{"formula": "Ni2PtZn2", "sg": "C2/m", "xc": "r2SCAN meta-GGA", "reflectance at 450 nm [%]": 54, "reflectance at 550 nm [%]": 58, "reflectance at 633 nm [%]": 61, "reflectance at 650 nm [%]": 61}
{"formula": "MnRuSi2", "sg": "Pmma", "xc": "r2SCAN meta-GGA", "reflectance at 450 nm [%]": 46, "reflectance at 550 nm [%]": 43, "reflectance at 633 nm [%]": 43, "reflectance at 650 nm [%]": 42}
{"formula": "BaSrRh2N2", "sg": "P-4m2", "xc": "r2SCAN meta-GGA", "reflectance at 450 nm [%]": 45, "reflectance at 550 nm [%]": 33, "reflectance at 633 nm [%]": 47, "reflectance at 650 nm [%]": 49}
{"formula": "CaAg4Sb2", "sg": "R-3m", "xc": "r2SCAN meta-GGA", "reflectance at 450 nm [%]": 46, "reflectance at 550 nm [%]": 53, "reflectance at 633 nm [%]": 54, "reflectance at 650 nm [%]": 53}
{"formula": "La2SbS", "sg": "R-3m", "xc": "r²SCAN+rVV10", "reflectance at 450 nm [%]": 32, "reflectance at 550 nm [%]": 29, "reflectance at 633 nm [%]": 26, "reflectance at 650 nm [%]": 26}
{"formula": "Ni2Rh4Sn2B", "sg": "I4/mmm", "xc": "r2SCAN meta-GGA", "reflectance at 450 nm [%]": 55, "reflectance at 550 nm [%]": 63, "reflectance at 633 nm [%]": 63, "reflectance at 650 nm [%]": 63}
{"formula": "YMg2Ge", "sg": "P4/mmm", "xc": "r2SCAN meta-GGA", "reflectance at 450 nm [%]": 60, "reflectance at 550 nm [%]": 58, "reflectance at 633 nm [%]": 52, "reflectance at 650 nm [%]": 52}
{"formula": "ZnAl7", "sg": "Fm-3m", "xc": "r2SCAN meta-GGA", "reflectance at 450 nm [%]": 89, "reflectance at 550 nm [%]": 88, "reflectance at 633 nm [%]": 85, "reflectance at 650 nm [%]": 83}